Simulation summary

Formula; System; Theory; Remark; Result
bare α-Al2O3(0001); "surface Al atom (bonded to 5 O; 0.7 Å below the adsorbate-free surface's top heavy atom) beside intact adsorbed SnCl4, coverage 0.73 per nm²"; r2SCAN ΔSCF on r2SCAN+rVV10 geometries; "its lab check passed, but had no case like this; partly dissociated, with a bond stretched by over 18%; its calibration, in a metal, may not carry over; at best metastable, as a reacted form is lower"; Al 2p3/2 core ionization energy (relative to the vacuum level of the surface with no adsorbate, calibrated using one experimental peak) 78.51 eV
bare Al(111); "surface Al atom (bonded to 3 Al, and to F and N of the adsorbate; 1.1 Å above the adsorbate-free surface's top heavy atom) beside reacted NF3 (split into N (on Al) and 3 × F (on Al)), coverage 0.91 per nm²"; PBEsol ΔSCF on r2SCAN+rVV10 geometries; "its lab check passed, but had no case like this; other products may be lower"; "Al 2p3/2 BE (vs. EF, one-point calibration to experiment) 73.08 eV; binding energy offset of the aluminum 2p3/2 photoemission peak from the substrate's own peak 0.43 eV"